DFT results

bare W(110), reaction Si(OH)(OtBu)3 → Si(OtBu)3* + OH* (Si(OH)(OtBu)3 = tris(tert-butoxy)(hydroxy)silane) at a full inhibitor layer of butanethiol (bound by BuSH → C4H9S* + ½ H2; 6.1 per nm²), less one molecule per cell,, 1.48 nm² cell, gas at 10 Pa / transition-state theory on r2SCAN+rVV10 (remark: not checked against measurements; a surface atom is drawn up, over an unknown barrier; from a constrained structure, not a true saddle; its electronic state is in doubt; the final products' energy is unknown; the reference layer relaxed to a lower form; with estimated vibrations) / log10 of the net rate per site in s⁻¹, ignoring competing reactions (150 °C): -83.3 / log10 of the net rate per site in s⁻¹, ignoring competing reactions (250 °C): -68.2 / log10 of the net rate per site in s⁻¹, ignoring competing reactions (350 °C): -57.9
clean (10-10) surface of ruthenium, reaction [C5H14NSi]* + Ru(EtCp)2 → EtCp* + [C5H14NSi]Ru(EtCp)* (Ru(EtCp)2 = bis(ethylcyclopentadienyl)ruthenium) at a full inhibitor layer of (dimethylamino)trimethylsilane (bound by SiMe3(NMe2) → SiC5H14N* + ½ H2; 2.2 per nm²), 0.92 nm² surface unit cell, gas-phase pressure of 10 Pa / transition-state theory on r2SCAN+rVV10 (remark: not checked against measurements; from a constrained structure, not a true saddle; its electronic state is in doubt; r2SCAN+rVV10's magnetism here may be an artefact; with estimated vibrations) / log10 of the prefactor of the reaction from the adsorbed state in s⁻¹ (250 °C): 13.6 / log10 of the rate constant of the reaction from the adsorbed state in s⁻¹ (250 °C): -30.1
β-Si3N4(0001) with 6.0 OH and 6.0 NH per nm², carrying the product of Ru(chd)(CO)3 → Ru(chd)(CO)2* + CO, reaction Ru(chd)(CO)2* + H2 → Ru(chd)(CO)2(H2) (which leaves the surface), 1.50 nm² surface unit cell, gas-phase pressure of 10 Pa / transition-state theory on ωB97M-V//r2SCAN+rVV10 (remark: not checked against measurements; the reference surface relaxed to a lower form; the slab has a lower form) / Arrhenius activation energy of the reaction from the adsorbed state (250 °C): 0.43 eV / log10 of the rate constant of the reaction from the adsorbed state in s⁻¹ (250 °C): 8.2 / log10 of the reverse rate constant in s⁻¹ (250 °C): 7.4 / Arrhenius activation energy of desorption of the gaseous product (250 °C): 0.51 eV / log10 of the rate constant of desorption of the gaseous product in s⁻¹ (250 °C): 12.7 / log10 of the reaction probability per collision (250 °C): -4.7
amorphous MoO3 with an OH density of 4.1 nm⁻², as a model of native Mo oxide, reaction Ru(tmm)(CO)3 → Ru(tmm)(CO)2* + CO (Ru(tmm)(CO)3 = tricarbonyl(trimethylenemethane)ruthenium) at a full inhibitor layer of pyridine (bound by pyridine → C5H4N* + H*; 2.0 per nm²), 1.46 nm² surface unit cell, gas-phase pressure of 10 Pa / transition-state theory on optB88-vdW//r2SCAN+rVV10 (remark: not checked against measurements; a structure isn't fully relaxed; its electronic state is in doubt; one patch of a glass that a learned potential made; with estimated vibrations) / log10 of the net rate per site in s⁻¹, ignoring competing reactions (150 °C): -7.3 / log10 of the net rate per site in s⁻¹, ignoring competing reactions (250 °C): -5.8 / log10 of the net rate per site in s⁻¹, ignoring competing reactions (350 °C): -4.8